r2SCAN meta-GGA run on LaNiAgP2 in P4/nmm finished: plasma frequency = 2.91 eV, rms Fermi velocity = 4.66 ×10⁵ m/s, resistivity times mean free path = 30.0 ×10⁻¹⁶ Ω m², lowest plasma frequency = 2.79 eV, highest plasma frequency = 2.97 eV, resistivity times mean free path along best axis = 29.3 ×10⁻¹⁶ Ω m²
r2SCAN meta-GGA run on Cs3RbZn2F9 in P-3m1 finished: plasma frequency = 0.67 eV, rms Fermi velocity = 1.02 ×10⁵ m/s, resistivity times mean free path = 123 ×10⁻¹⁶ Ω m², lowest plasma frequency = 0.59 eV, highest plasma frequency = 0.70 eV, resistivity times mean free path along best axis = 116 ×10⁻¹⁶ Ω m²
r2SCAN meta-GGA run on AuZnGa2 in P2_1/m, No. 11 finished: plasma frequency = 6.20 eV, rms Fermi velocity = 10.2 ×10⁵ m/s, resistivity times mean free path = 13.7 ×10⁻¹⁶ Ω m², lowest plasma frequency = 5.67 eV, highest plasma frequency = 6.65 eV, resistivity times mean free path along best axis = 12.1 ×10⁻¹⁶ Ω m²
r2SCAN meta-GGA run on SrNi2Rh in R-3m, No. 166 finished: plasma frequency = 3.06 eV, rms Fermi velocity = 1.90 ×10⁵ m/s, resistivity times mean free path = 17.4 ×10⁻¹⁶ Ω m², lowest plasma frequency = 1.51 eV, highest plasma frequency = 3.59 eV, resistivity times mean free path along best axis = 12.3 ×10⁻¹⁶ Ω m²
r2SCAN meta-GGA run on Ti2V in P2_1/m, No. 11 finished: plasma frequency = 2.88 eV, rms Fermi velocity = 2.15 ×10⁵ m/s, resistivity times mean free path = 13.9 ×10⁻¹⁶ Ω m², lowest plasma frequency = 2.55 eV, highest plasma frequency = 3.27 eV, resistivity times mean free path along best axis = 10.9 ×10⁻¹⁶ Ω m²
r²SCAN+rVV10 run on KCuScSe3 in P2_1/m, No. 11 finished: plasma frequency = 1.95 eV, rms Fermi velocity = 2.78 ×10⁵ m/s, resistivity times mean free path = 40.8 ×10⁻¹⁶ Ω m², lowest plasma frequency = 0.29 eV, highest plasma frequency = 2.78 eV, resistivity times mean free path along best axis = 20.9 ×10⁻¹⁶ Ω m²
r2SCAN meta-GGA run on LaIrIn2 in Cmcm, No. 63 finished: plasma frequency = 3.80 eV, rms Fermi velocity = 5.38 ×10⁵ m/s, resistivity times mean free path = 18.9 ×10⁻¹⁶ Ω m², lowest plasma frequency = 3.47 eV, highest plasma frequency = 4.15 eV, resistivity times mean free path along best axis = 16.1 ×10⁻¹⁶ Ω m²
r2SCAN meta-GGA run on YHf3Zr2N6 in C2/m, No. 12 finished: plasma frequency = 5.11 eV, rms Fermi velocity = 6.68 ×10⁵ m/s, resistivity times mean free path = 13.7 ×10⁻¹⁶ Ω m², lowest plasma frequency = 3.88 eV, highest plasma frequency = 5.95 eV, resistivity times mean free path along best axis = 10.8 ×10⁻¹⁶ Ω m²
r2SCAN meta-GGA run on La2Rh4Sb3 in Cmce, No. 64 finished: plasma frequency = 2.47 eV, rms Fermi velocity = 2.73 ×10⁵ m/s, resistivity times mean free path = 23.9 ×10⁻¹⁶ Ω m², lowest plasma frequency = 2.09 eV, highest plasma frequency = 2.81 eV, resistivity times mean free path along best axis = 19.4 ×10⁻¹⁶ Ω m²
r2SCAN meta-GGA run on Sc2ZnGa3 in P3m1, No. 156 finished: plasma frequency = 3.25 eV, rms Fermi velocity = 4.04 ×10⁵ m/s, resistivity times mean free path = 20.2 ×10⁻¹⁶ Ω m², lowest plasma frequency = 1.72 eV, highest plasma frequency = 3.79 eV, resistivity times mean free path along best axis = 15.5 ×10⁻¹⁶ Ω m²
r2SCAN meta-GGA run on Mg4Ir7As6 in Im-3m, No. 229 finished: plasma frequency = 2.63 eV, rms Fermi velocity = 3.44 ×10⁵ m/s, resistivity times mean free path = 27.3 ×10⁻¹⁶ Ω m²
r2SCAN meta-GGA run on Zr5Bi3P in P6_3/mcm, No. 193 finished: plasma frequency = 2.58 eV, rms Fermi velocity = 2.68 ×10⁵ m/s, resistivity times mean free path = 22.2 ×10⁻¹⁶ Ω m², lowest plasma frequency = 2.15 eV, highest plasma frequency = 3.27 eV, resistivity times mean free path along best axis = 14.2 ×10⁻¹⁶ Ω m²
r2SCAN meta-GGA run on BaAu in Pnma, No. 62 finished: plasma frequency = 2.84 eV, rms Fermi velocity = 4.02 ×10⁵ m/s, resistivity times mean free path = 26.4 ×10⁻¹⁶ Ω m², lowest plasma frequency = 2.63 eV, highest plasma frequency = 3.20 eV, resistivity times mean free path along best axis = 21.3 ×10⁻¹⁶ Ω m²
r2SCAN meta-GGA run on KCu6P2 in P4/mmm, No. 123 finished: plasma frequency = 4.61 eV, rms Fermi velocity = 6.22 ×10⁵ m/s, resistivity times mean free path = 15.7 ×10⁻¹⁶ Ω m², lowest plasma frequency = 1.27 eV, highest plasma frequency = 5.58 eV, resistivity times mean free path along best axis = 10.8 ×10⁻¹⁶ Ω m²
r2SCAN meta-GGA run on PrRh4B4 in P4_2/nmc, No. 137 finished: plasma frequency = 3.53 eV, rms Fermi velocity = 3.28 ×10⁵ m/s, resistivity times mean free path = 14.6 ×10⁻¹⁶ Ω m², lowest plasma frequency = 2.62 eV, highest plasma frequency = 3.90 eV, resistivity times mean free path along best axis = 12.2 ×10⁻¹⁶ Ω m²
r2SCAN meta-GGA run on Tm2Ru3Ge5 in Ibam, No. 72 finished: plasma frequency = 1.50 eV, rms Fermi velocity = 3.43 ×10⁵ m/s, resistivity times mean free path = 81.0 ×10⁻¹⁶ Ω m², lowest plasma frequency = 0.78 eV, highest plasma frequency = 1.99 eV, resistivity times mean free path along best axis = 49.4 ×10⁻¹⁶ Ω m²
r2SCAN meta-GGA run on MnNi4Zn in C2/m, No. 12 finished: plasma frequency = 4.92 eV, rms Fermi velocity = 4.09 ×10⁵ m/s, resistivity times mean free path = 10.8 ×10⁻¹⁶ Ω m², lowest plasma frequency = 4.61 eV, highest plasma frequency = 5.27 eV, resistivity times mean free path along best axis = 9.21 ×10⁻¹⁶ Ω m²
r2SCAN meta-GGA run on Y2Ti4In3C3 in C2/c, No. 15 finished: plasma frequency = 2.42 eV, rms Fermi velocity = 3.15 ×10⁵ m/s, resistivity times mean free path = 27.6 ×10⁻¹⁶ Ω m², lowest plasma frequency = 1.21 eV, highest plasma frequency = 2.91 eV, resistivity times mean free path along best axis = 19.0 ×10⁻¹⁶ Ω m²
r2SCAN meta-GGA run on ScHfCu4 in P4/mmm finished: plasma frequency = 3.75 eV, rms Fermi velocity = 5.16 ×10⁵ m/s, resistivity times mean free path = 19.4 ×10⁻¹⁶ Ω m², lowest plasma frequency = 2.28 eV, highest plasma frequency = 4.31 eV, resistivity times mean free path along best axis = 14.6 ×10⁻¹⁶ Ω m²
r²SCAN+rVV10 run on Pr10C4Br15 in P-1, No. 2 finished: plasma frequency = 0.96 eV, rms Fermi velocity = 3.01 ×10⁵ m/s, resistivity times mean free path = 161 ×10⁻¹⁶ Ω m², lowest plasma frequency = 0.12 eV, highest plasma frequency = 1.64 eV, resistivity times mean free path along best axis = 55.8 ×10⁻¹⁶ Ω m²
r2SCAN meta-GGA run on CaYAuZn in F-43m, No. 216 finished: plasma frequency = 5.01 eV, rms Fermi velocity = 6.23 ×10⁵ m/s, resistivity times mean free path = 12.9 ×10⁻¹⁶ Ω m²
r2SCAN meta-GGA run on Sc6CP2 in P2_1/c, No. 14 finished: plasma frequency = 1.38 eV, rms Fermi velocity = 1.65 ×10⁵ m/s, resistivity times mean free path = 47.1 ×10⁻¹⁶ Ω m², lowest plasma frequency = 1.21 eV, highest plasma frequency = 1.47 eV, resistivity times mean free path along best axis = 38.9 ×10⁻¹⁶ Ω m²
r2SCAN meta-GGA run on BaCaMg2Ge2 in P-3m1, No. 164 finished: plasma frequency = 1.45 eV, rms Fermi velocity = 4.80 ×10⁵ m/s, resistivity times mean free path = 117 ×10⁻¹⁶ Ω m², lowest plasma frequency = 1.37 eV, highest plasma frequency = 1.60 eV, resistivity times mean free path along best axis = 105 ×10⁻¹⁶ Ω m²
r2SCAN meta-GGA run on HfAl2Ge in I4/mmm, No. 139 finished: plasma frequency = 5.05 eV, rms Fermi velocity = 6.74 ×10⁵ m/s, resistivity times mean free path = 13.7 ×10⁻¹⁶ Ω m², lowest plasma frequency = 4.74 eV, highest plasma frequency = 5.63 eV, resistivity times mean free path along best axis = 11.6 ×10⁻¹⁶ Ω m²
r²SCAN+rVV10 run on K2YPaS4 in P2/m finished: plasma frequency = 0.50 eV, rms Fermi velocity = 1.06 ×10⁵ m/s, resistivity times mean free path = 259 ×10⁻¹⁶ Ω m², lowest plasma frequency = 0.20 eV, highest plasma frequency = 0.61 eV, resistivity times mean free path along best axis = 181 ×10⁻¹⁶ Ω m²
r2SCAN meta-GGA run on Ta6MnAl in Pm-3 finished: plasma frequency = 3.24 eV, rms Fermi velocity = 3.08 ×10⁵ m/s, resistivity times mean free path = 16.2 ×10⁻¹⁶ Ω m², spin polarisation of current = 37 %
r2SCAN meta-GGA run on Y3Zn2In4 in C2/m, No. 12 finished: plasma frequency = 4.00 eV, rms Fermi velocity = 5.57 ×10⁵ m/s, resistivity times mean free path = 18.3 ×10⁻¹⁶ Ω m², lowest plasma frequency = 3.65 eV, highest plasma frequency = 4.41 eV, resistivity times mean free path along best axis = 15.3 ×10⁻¹⁶ Ω m²
r2SCAN meta-GGA run on Mg4Pt2Ag3 in C2/m, No. 12 finished: plasma frequency = 6.61 eV, rms Fermi velocity = 9.49 ×10⁵ m/s, resistivity times mean free path = 11.2 ×10⁻¹⁶ Ω m², lowest plasma frequency = 6.39 eV, highest plasma frequency = 6.85 eV, resistivity times mean free path along best axis = 10.5 ×10⁻¹⁶ Ω m²
r²SCAN+rVV10 run on MgIrCl6 in C2, No. 5 finished: plasma frequency = 1.02 eV, rms Fermi velocity = 1.24 ×10⁵ m/s, resistivity times mean free path = 61.8 ×10⁻¹⁶ Ω m², lowest plasma frequency = 0.87 eV, highest plasma frequency = 1.19 eV, resistivity times mean free path along best axis = 48.5 ×10⁻¹⁶ Ω m²
r2SCAN meta-GGA run on beta-Au2Al finished: plasma frequency = 6.23 eV, rms Fermi velocity = 10.3 ×10⁵ m/s, resistivity times mean free path = 13.7 ×10⁻¹⁶ Ω m², lowest plasma frequency = 5.02 eV, highest plasma frequency = 6.81 eV, resistivity times mean free path along best axis = 11.7 ×10⁻¹⁶ Ω m²
r²SCAN+rVV10 run on Ta2IrS6 in C2/m, No. 12 finished: plasma frequency = 2.42 eV, rms Fermi velocity = 4.15 ×10⁵ m/s, resistivity times mean free path = 37.3 ×10⁻¹⁶ Ω m², lowest plasma frequency = 0.31 eV, highest plasma frequency = 4.14 eV, resistivity times mean free path along best axis = 13.1 ×10⁻¹⁶ Ω m²
r2SCAN meta-GGA run on Y2NiCuC in P4/mmm, No. 123 finished: plasma frequency = 4.50 eV, rms Fermi velocity = 4.87 ×10⁵ m/s, resistivity times mean free path = 12.4 ×10⁻¹⁶ Ω m², lowest plasma frequency = 3.84 eV, highest plasma frequency = 5.59 eV, resistivity times mean free path along best axis = 8.26 ×10⁻¹⁶ Ω m²